Computed values

r²SCAN gives neutral Cu on the P site (CuP) in hexagonal SrCuP (space group P$\bar{6}$m2, No. 187) (24-atom supercell, referenced to the pure elements) an E$_{form}$ of 3.38 eV.

GGA-PBEsol predicts that a neutral interstitial Li atom (Li$_{\mathrm{i}}$) in cubic CdO (space group Fm$\bar{3}$m, No. 225) (32-site supercell, μ_O at the O-rich limit) has an E$_{form}$ of -0.35 eV.

r2SCAN+rVV10 predicts that a neutral Mo-on-Te antisite in W3MoSe6Te2 (space group Imm2) (24-atom cell, from the pure elements) has an E$_{form}$ of 4.17 eV.

HSE06+D3(BJ) predicts that a neutral Ta vacancy in TaPtTe5 (space group P21/m) (28-atom cell, from the pure elements) (remark: doubtful: it includes the strain energy of another functional's geometry) has an E$_{form}$ of 3.80 eV.

GGA-PBEsol gives a neutral interstitial N atom (N$_{\mathrm{i}}$) in trigonal YZrIr (space group P31m, No. 157) (27-atom supercell, referenced to the pure elements) an E$_{form}$ of -2.53 eV.

PET-OMat-S (machine-learned potential) gives a neutral vacant Ni site (VNi) in rhombohedral Ba$_{2}$NiGe (space group R3m, No. 160) (28-atom supercell, referenced to the pure elements) an E$_{form}$ of 0.48 eV.

MS2 predicts that a neutral vacant Mg site (VMg) in monoclinic Mg$_{2}$Pb$_{3}$S$_{4}$Se (space group C2/m, No. 12) (30-atom supercell, referenced to the pure elements) (remark: doubtful: it includes the strain energy of another functional's geometry) has an E$_{form}$ of 3.83 eV.

HSE predicts that a neutral vacant Pt site (VPt) in tetragonal MgPt$_{4}$PdSb (space group P4/mmm, No. 123) (28-atom supercell, referenced to the pure elements) (remark: doubtful: it includes the strain energy of another functional's geometry) has an E$_{form}$ of 1.64 eV.

r²SCAN predicts that a neutral vacant Ru site (Va_Ru) in RuFeTe4 (space group P2/m, no. 10) (24-atom cell, from the pure elements) (remark: doubtful) has an E$_{form}$ of 1.87 eV.

r²SCAN gives a neutral O interstitial in Ti3Mo4RuN8 (space group Cm) (32-atom cell, from the pure elements) an E$_{form}$ of 1.97 eV.

optB86b-vdW predicts that a neutral Mo vacancy in WMoSe4 (space group R3m) (24-atom cell, from the pure elements) (remark: doubtful: it includes the strain energy of another functional's geometry) has an E$_{form}$ of 5.09 eV.

optB88-vdW predicts that a neutral vacant Mn site (Va_Mn) in Rb3MnH5 (space group I4/mcm, no. 140) (36-atom cell, from the pure elements) (remark: not the ground state; doubtful: it includes the strain energy of another functional's geometry) has an E$_{form}$ of 0.17 eV.

r²SCAN gives a neutral O interstitial in TaPO5 (space group P4/nmm) (28-atom cell, from the pure elements) an E$_{form}$ of 1.89 eV.

r²SCAN gives a neutral vacant Hf site (VHf) (site 2 of 2) in hexagonal Hf$_{3}$ZrN$_{4}$ (space group P$\bar{6}$m2, No. 187) (32-atom supercell, referenced to the pure elements) an E$_{form}$ of 3.85 eV.

rev-vdW-DF2 predicts that a neutral interstitial H atom (H$_{\mathrm{i}}$) in orthorhombic RbO$_{4}$Br (space group Pnma, No. 62) (48-atom supercell, referenced to the pure elements) (remark: doubtful: it includes the strain energy of another functional's geometry) has an E$_{form}$ of -0.73 eV.

r2SCAN+SOC predicts that a neutral vacant Ca site (VCa) (site 1 of 2) in tetragonal Ca$_{3}$MgIn$_{12}$ (space group P4/mmm, No. 123) (32-atom supercell, referenced to the pure elements) (remark: doubtful) has an E$_{form}$ of 1.96 eV.

PET-OMat-S (machine-learned potential) predicts that a neutral Sn-on-Cd antisite in Pb2CdSnS4 (space group Pmm2) (32-atom cell, from the pure elements) has an E$_{form}$ of 0.13 eV.

PET-OMat-S (machine-learned potential) gives a neutral vacant Ti site (VTi) (12-fold site) in trigonal Ti$_{6}$CoS$_{2}$ (space group P31m, No. 157) (27-atom supercell, referenced to the pure elements) an E$_{form}$ of 1.69 eV.

r²SCAN predicts that a neutral Bi self-interstitial (Bi$_{\mathrm{i}}$) in rhombohedral CsLiTlBi (space group R3m, No. 160) (32-atom supercell, referenced to the pure elements) has an E$_{form}$ of 0.85 eV.

GGA-PBEsol predicts that a neutral vacant Sc site (VSc) in cubic Sc$_{2}$IrCu (space group Fm$\bar{3}$m, No. 225) (32-atom supercell, referenced to the pure elements) has an E$_{form}$ of 3.18 eV.

SevenNet-0 (machine-learned potential) gives a neutral vacant P site (VP) in cubic Ag$_{3}$PSe$_{4}$ (space group P$\bar{4}$3n, No. 218) (32-atom supercell, referenced to the pure elements) (remark: doubtful: the cell's symmetry or starting geometry may have kept it from a lower structure) an E$_{form}$ of 1.96 eV.

PET-OMat-S (machine-learned potential) gives a neutral vacant Zn site (VZn) (site 1 of 6) in monoclinic CdZn$_{3}$O$_{4}$ (space group Pm, No. 6) (32-atom supercell, referenced to the pure elements) an E$_{form}$ of 5.46 eV.

HSE predicts that a neutral vacant Mg site (VMg) in tetragonal MgLa$_{2}$Ge$_{2}$ (space group P4/mbm, No. 127) (30-atom supercell, referenced to the pure elements) (remark: doubtful: it includes the strain energy of another functional's geometry) has an E$_{form}$ of 1.82 eV.

r2SCAN+SOC gives a neutral Zn self-interstitial (Zn$_{\mathrm{i}}$) in monoclinic CdZn$_{7}$SeTe$_{7}$ (space group Pm, No. 6) (32-atom supercell, referenced to the pure elements) (remark: doubtful: it includes the strain energy of another functional's geometry) an E$_{form}$ of 2.13 eV.

r2SCAN+rVV10 gives neutral Ge on the P site (GeP) in tetragonal Ca$_{2}$Co$_{4}$Ge$_{3}$P (space group P4mm, No. 99) (40-atom supercell, referenced to the pure elements) (remark: doubtful: it includes the strain energy of another functional's geometry) an E$_{form}$ of 1.22 eV.

DFT-LDA gives a neutral vacant S site (VS) (next to 2 Cd and 4 Pb) in monoclinic Pb$_{6}$CdSnS$_{8}$ (space group P2/m, No. 10) (32-atom supercell, referenced to the pure elements) an E$_{form}$ of 2.50 eV.

r2SCAN+SOC predicts that a neutral Ge vacancy (4-fold site) in La2NbIr4Ge3 (space group P-4m2) (30-atom cell, from the pure elements) (remark: doubtful: it includes the strain energy of another functional's geometry) has an E$_{form}$ of 3.35 eV.

GGA-PBEsol predicts that a neutral vacant Ag site (VAg) in cubic Mg$_{3}$AgIn (space group Pm$\bar{3}$m, No. 221) (30-atom supercell, referenced to the pure elements) has an E$_{form}$ of 0.82 eV.

HSE predicts that a neutral Mg-on-Rh antisite in Mg4RhNi (space group P4/mmm) (24-atom cell, from the pure elements) (remark: doubtful: it includes the strain energy of another functional's geometry) has an E$_{form}$ of 1.90 eV.

HSE predicts that a neutral S interstitial in In5S8 (space group I-4m2) (26-atom cell, S-rich) (remark: doubtful: it includes the strain energy of another functional's geometry) has an E$_{form}$ of -1.69 eV.

PET-OMat-S (machine-learned potential) gives a neutral Sc vacancy in Sc6InN7 (space group R-3) (28-atom cell, from the pure elements) an E$_{form}$ of 8.91 eV.

HSE predicts that neutral As on the Sb site (AsSb) in rhombohedral InAl$_{3}$As$_{3}$Sb (space group R3m, No. 160) (32-atom supercell, referenced to the pure elements) (remark: doubtful: it includes the strain energy of another functional's geometry) has an E$_{form}$ of -0.76 eV.